Simulation summary

formula  space group  functional  result
Sr2Nb2O7(010) deposited on VFeSb(110)  -  r²SCAN+rVV10 with HSE06 band edges  valence band offset of Sr2Nb2O7 with respect to VFeSb -3.32 eV; conduction band offset of Sr2Nb2O7 with respect to VFeSb -0.709 eV
ZrNb2Al4  I4/mmm  r²SCAN+rVV10  interfacial adhesion work with GaN(10−10) computed using r2SCAN+rVV10 2.87 J/m²
CuAlS2(101) with a CuAlSe2(110) overlayer  -  r²SCAN+rVV10  interface separation energy 0.379 J/m²; minimum interfacial distance 2.27 Å; interfacial dipole shift -0.549 eV
monolayer WSSe (S side down) on Fe(110)  -  r²SCAN+rVV10  unrelaxed W_sep 1.35 J/m²; vertical separation dz at the interface 2.17 Å; work function Φ of the contact 5.06 eV; vacuum level change (sheet-covered minus bare surface) -1.10 eV